DFT results

LAK on r2SCAN geometries predicts that an O atom (bonded to 1 In and 2 Ga; 3.78 Å from the defect) at an O vacancy (charge +2; the missing O was bonded to 3 Ga; nearest metals Ga at 2.4 Å, Ga at 2.8 Å, Ga at 2.9 Å, Ga at 3.2 Å and Ga at 3.3 Å) in amorphous In-Ga-Zn-O (In:Ga:Zn = 1:4:1) (remark: such values missed their lab check; a learned potential made the glass; includes a lasting rearrangement of the glass) has a quadrupole coupling C_Q of ¹⁷O of 4.08 MHz.

HSE06 on r2SCAN geometries gives an O atom (bonded to 3 In; 3.84 Å from the defect) at an O vacancy holding one H (charge -1; as H on metal; the missing O was bonded to 3 In; nearest metals In at 1.8 Å, In at 2.2 Å, In at 2.2 Å, In at 2.9 Å and In at 3.6 Å) in amorphous In-Ga-Zn oxide (In:Ga:Zn = 10:1:1) (remark: such values missed their lab check; a learned potential made the glass; it may ionize in a larger cell; metals trap two of the electrons, and in HSE06 such forms are almost never as stable as charge +1) a quadrupole coupling C_Q of ¹⁷O of 5.96 MHz.

DFT (r2SCAN) gives an O atom (bonded to 3 In and 1 Zn; 2.72 Å from the defect) at interstitial H (charge -1; as H on metal; nearest metals In at 1.8 Å, In at 1.9 Å, Zn at 2.6 Å, In at 3.2 Å and Zn at 3.5 Å) in amorphous In-Zn oxide (In:Zn = 2:1) (remark: such values missed their lab check; a learned potential made the glass; usually not the lowest form at this charge) a quadrupole coupling C_Q of ¹⁷O of 4.16 MHz and a field-gradient asymmetry η of 0.15.

r2SCAN with semicore states gives an O atom (bonded to 1 Ga and 3 Zn at 1.88 to 2.09 Å) in amorphous ternary oxide containing gallium and zinc in a mole ratio of 1 to 2 (pristine structure from quench run 3) (remark: such values missed their lab check; a learned potential made the glass) a quadrupole coupling C_Q of ¹⁷O of -2.61 MHz.

LAK on r2SCAN geometries gives an O atom (bonded to 2 Ga and 1 Zn; 3.95 Å from the defect) at interstitial H (charge +1; as a hydroxyl; nearest metals Ga at 2.3 Å, Zn at 2.4 Å, Ga at 2.5 Å, Ga at 2.5 Å and Zn at 2.6 Å) in amorphous ternary oxide containing gallium and zinc in a mole ratio of 2 to 1 (remark: such values missed their lab check; a learned potential made the glass; the sign means little, as η is near 1) a quadrupole coupling C_Q of ¹⁷O of 4.55 MHz.

DFT (r2SCAN) predicts that an O atom (bonded to 1 In, 1 Ga and 2 Zn; 3.20 Å from the defect) at an O vacancy (charge 0; the missing O was bonded to 2 In and 2 Zn; nearest metals Zn at 1.6 Å, In at 1.9 Å, In at 2.4 Å, Zn at 2.6 Å and Ga at 3.3 Å) in amorphous In-Ga-Zn oxide (In:Ga:Zn = 1:1:2) (remark: such values missed their lab check; a learned potential made the glass) has a quadrupole coupling C_Q of ¹⁷O of 3.89 MHz and a field-gradient asymmetry η of 0.55.

LAK on r2SCAN geometries gives an O atom (bonded to 2 Ga at 1.84 to 1.87 Å) in amorphous In-Ga-Zn-O (In:Ga:Zn = 2:3:1) (pristine structure from quench run 5) (remark: such values missed their lab check; a learned potential made the glass) a quadrupole coupling C_Q of ¹⁷O of 4.94 MHz.

DFT (r2SCAN) predicts that an O atom (bonded to 2 Ga and 1 Zn; 3.69 Å from the defect) at an O vacancy holding one H (charge +1; as H on metal; the missing O was bonded to 1 Ga and 3 Zn; nearest metals Ga at 1.7 Å, Zn at 2.0 Å, Zn at 2.1 Å, Zn at 2.6 Å and Zn at 3.4 Å) in amorphous In-Ga-Zn oxide (In:Ga:Zn = 1:3:6) (remark: such values missed their lab check; a learned potential made the glass) has a quadrupole coupling C_Q of ¹⁷O of 6.10 MHz and a field-gradient asymmetry η of 0.24.

HSE06 on r2SCAN geometries predicts that an O atom (bonded to 4 Zn; 3.75 Å from the defect) at an O vacancy holding one H (charge +1; as H on metal; the missing O was bonded to 1 In and 3 Zn; nearest metals Zn at 1.7 Å, In at 1.9 Å, Zn at 2.2 Å, Zn at 2.7 Å and In at 3.3 Å) in amorphous ternary oxide containing indium and zinc in a mole ratio of 1 to 2 (remark: such values missed their lab check; a learned potential made the glass) has a quadrupole coupling C_Q of ¹⁷O of 1.97 MHz.

DFT (r2SCAN) gives an O atom (bonded to 1 In and 2 Ga; to 2 In and 2 Ga without the defect; 2.60 Å from the defect) at an O vacancy (charge +2; the missing O was bonded to 3 In and 1 Ga; nearest metals In at 2.1 Å, In at 2.2 Å, In at 2.6 Å, Ga at 2.6 Å and In at 3.6 Å) in amorphous ternary oxide containing indium and gallium in a mole ratio of 3 to 1 (remark: such values missed their lab check; a learned potential made the glass) a quadrupole coupling C_Q of ¹⁷O of 5.00 MHz and a field-gradient asymmetry η of 0.87.

HSE06 on r2SCAN geometries gives an O atom (bonded to 1 Ga and 2 Zn; 2.82 Å from the defect) at interstitial H (charge +1; as a hydroxyl; nearest metals Zn at 2.4 Å, Zn at 2.4 Å, Zn at 2.4 Å, Zn at 2.6 Å and In at 2.7 Å) in amorphous In-Ga-Zn oxide (In:Ga:Zn = 1:1:4) (remark: such values missed their lab check; a learned potential made the glass; includes a lasting rearrangement of the glass) a quadrupole coupling C_Q of ¹⁷O of 4.96 MHz.

HSE06 on r2SCAN geometries predicts that an O atom (bonded to 3 In and 1 Ga; 3.61 Å from the defect) at an O vacancy holding one H (charge -1; as H on metal; the missing O was bonded to 2 In and 1 Ga; nearest metals Ga at 1.7 Å, In at 1.8 Å, In at 2.2 Å, Ga at 3.1 Å and Ga at 3.4 Å) in amorphous In-Ga-Zn-O (In:Ga:Zn = 3:2:1) (remark: such values missed their lab check; a learned potential made the glass; it may ionize in a larger cell; metals trap two of the electrons, and in HSE06 such forms are almost never as stable as charge +1) has a quadrupole coupling C_Q of ¹⁷O of -1.97 MHz.